According to DFT (r2SCAN), Se-substituted AlN (P63mc, N-site dopant fraction 1.39%, dopant density 6.7×10²⁰ cm⁻³) (periodic array of neutral dopants, at the undoped r2SCAN lattice, site symmetry m, no spin-orbit coupling) (remark: not checked against measurements) has a relative conduction band velocity at EF assuming one electron per dopant (doped over undoped, with the dopant-array band-folding correction) of 0.92, an unfolded CB spectral weight at EF assuming 1 e⁻ per dopant of 82 %, a Se contribution to the conduction band at the energy reached by filling it with one electron per dopant of 1.0 % and a wavefunction weight of the undoped conduction band on the replaced atom, at the nominal Fermi level for one electron per impurity atom of 0.7 %.
At the DFT (r2SCAN) level, Si3Ge (P-4m2) with Zn on 2.08% of the Si sites (7.5×10²⁰ cm⁻³) (ordered alloy, periodic array of neutral dopants, site beside 2 Si and 2 Ge, at the undoped r2SCAN lattice, site symmetry mm2, no spin-orbit coupling) (remark: not checked against measurements; another form is close in energy, and other methods may prefer it; the mass is rough, as the band is strongly mixed) shows a zone-folding-corrected Fermi velocity ratio vF(doped)/vF(undoped band) of 0.89.
At the LAK on r2SCAN geometries level, GaP (F-43m) with In replacing 3.12% of the Ga atoms (7.7×10²⁰ cm⁻³) (periodic array of neutral dopants, at the undoped r2SCAN lattice, no spin-orbit coupling) (remark: not checked against measurements) shows a relative conduction band velocity at EF assuming one electron per dopant (doped over undoped, with the dopant-array band-folding correction) of 0.98, an unfolded CB spectral weight at EF assuming 1 e⁻ per dopant of 97 %, an In contribution to the conduction band at the energy reached by filling it with one electron per dopant of 1.6 % and a wavefunction weight of the undoped conduction band on the replaced atom, at the nominal Fermi level for one electron per impurity atom of 1.9 %.
At the LAK on r2SCAN geometries level, SiGe (F-43m) with V replacing 1.56% of the Si atoms (3.7×10²⁰ cm⁻³) (ordered alloy, periodic array of neutral dopants, at the undoped r2SCAN lattice, no spin-orbit coupling) (remark: not checked against measurements) shows a zone-folding-corrected Fermi velocity ratio vF(doped)/vF(undoped band) of 0.79, a Bloch character of the unfolded band at the Fermi energy of 82 %, a proportion of the band's wavefunction weight on V sites at E = EF of 12 % and a projected weight of the undoped band on the atom to be replaced, at the Fermi surface of 0.6 %.
At the DFT (r2SCAN) level, germanium-doped α-Ga2O3 (R-3c), 3.12% Ga-site substitution, 1.3×10²¹ cm⁻³ (periodic array of neutral dopants, at the undoped r2SCAN lattice, no spin-orbit coupling) (remark: not checked against measurements) shows a zone-folding-corrected Fermi velocity ratio vF(doped)/vF(undoped band) of 1, a Bloch character of the unfolded band at the Fermi energy of 95 %, a proportion of the band's wavefunction weight on Ge sites at E = EF of 5.4 % and a projected weight of the undoped band on the atom to be replaced, at the Fermi surface of 1.6 %.
According to TASK on r2SCAN geometries, Al_Zn-doped MgZnO2 (Pmc2_1, 3.12% of Zn sites, 6.6×10^20 cm^-3) (ordered alloy, periodic array of neutral dopants, at the undoped r2SCAN lattice, no spin-orbit coupling) (remark: not checked against measurements) has a zone-folding-corrected Fermi velocity ratio vF(doped)/vF(undoped band) of 1, a Bloch character of the unfolded band at the Fermi energy of 99 %, a proportion of the band's wavefunction weight on Al sites at E = EF of 0.4 % and a projected weight of the undoped band on the atom to be replaced, at the Fermi surface of 1.1 %.
At the HSE06 on r2SCAN+rVV10 geometries level, I-doped 2H-WS2 (P63/mmc, 6.25% of S sites substituted, 2.3×10²¹ cm⁻³) (bulk layered crystal, periodic array of neutral dopants, at the undoped r2SCAN+rVV10 lattice, no spin-orbit coupling) (remark: not checked against measurements; its carriers are neither clearly free nor bound) shows a relative conduction band velocity at EF assuming one electron per dopant (doped over undoped, with the dopant-array band-folding correction) of 1.09, an unfolded CB spectral weight at EF assuming 1 e⁻ per dopant of 75 %, an I contribution to the conduction band at the energy reached by filling it with one electron per dopant of 7.2 % and a wavefunction weight of the undoped conduction band on the replaced atom, at the nominal Fermi level for one electron per impurity atom of 2.6 %.
According to DFT (r2SCAN), wurtzite CdS (P63mc) with Al on 1.39% of the Cd sites (2.8×10²⁰ cm⁻³) (periodic array of neutral dopants, at the undoped r2SCAN+rVV10 lattice, no spin-orbit coupling) (remark: not checked against measurements) has a zone-folding-corrected Fermi velocity ratio vF(doped)/vF(undoped band) of 1, a Bloch character of the unfolded band at the Fermi energy of 99 %, a proportion of the band's wavefunction weight on Al sites at E = EF of 0.5 % and a projected weight of the undoped band on the atom to be replaced, at the Fermi surface of 0.7 %.
At the HSE06 on r2SCAN geometries level, MgZnO2 (Pmc21) with Si on 6.25% of the Zn sites (1.3×10²¹ cm⁻³) (ordered alloy, periodic array of neutral dopants, at the undoped r2SCAN lattice, no spin-orbit coupling) (remark: not checked against measurements) shows a zone-folding-corrected Fermi velocity ratio vF(doped)/vF(undoped band) of 1.03, a Bloch character of the unfolded band at the Fermi energy of 94 %, a proportion of the band's wavefunction weight on Si sites at E = EF of 0.9 % and a projected weight of the undoped band on the atom to be replaced, at the Fermi surface of 1.8 %.
According to LAK on r2SCAN geometries, InAs (F-43m) with Cl replacing 3.12% of the As atoms (5.6×10²⁰ cm⁻³) (periodic array of neutral dopants, at the undoped r2SCAN+rVV10 lattice, site symmetry mm2, no spin-orbit coupling) (remark: not checked against measurements; the host is distorted throughout the cell) has a relative conduction band velocity at EF assuming one electron per dopant (doped over undoped, with the dopant-array band-folding correction) of 0.80, an unfolded CB spectral weight at EF assuming 1 e⁻ per dopant of 71 %, a Cl contribution to the conduction band at the energy reached by filling it with one electron per dopant of 0.5 % and a wavefunction weight of the undoped conduction band on the replaced atom, at the nominal Fermi level for one electron per impurity atom of 1.1 %.
At the r2SCAN on r2SCAN+rVV10 geometries level, 2H-WS2 (P63/mmc) with V on 3.12% of the W sites (5.7×10²⁰ cm⁻³) (bulk layered crystal, periodic array of neutral dopants, at the undoped r2SCAN+rVV10 lattice, no spin-orbit coupling) (remark: not checked against measurements) shows a zone-folding-corrected Fermi velocity ratio vF(doped)/vF(undoped band) of 0.97, a Bloch character of the unfolded band at the Fermi energy of 83 %, a proportion of the band's wavefunction weight on V sites at E = EF of 11 % and a projected weight of the undoped band on the atom to be replaced, at the Fermi surface of 2.1 %.
According to TASK on r2SCAN geometries, AlAs (F-43m) with Si replacing 1.56% of the As atoms (3.4×10²⁰ cm⁻³) (periodic array of neutral dopants, at the undoped r2SCAN lattice, no spin-orbit coupling) (remark: not checked against measurements; its carriers are neither clearly free nor bound) has a band velocity relative to the undoped band's, corrected for the dopant array's band folding, valence band, at the level one hole per dopant would reach of 0.83, a Bloch spectral weight retained by the unfolded valence band at the level corresponding to one hole per dopant of 62 %, an atom-projected Si fraction of the valence band at EF for a hole density equal to the dopant density of 12 % and an undoped valence-band weight on the to-be-substituted atom at EF for a hole density equal to the dopant density of 1.3 %.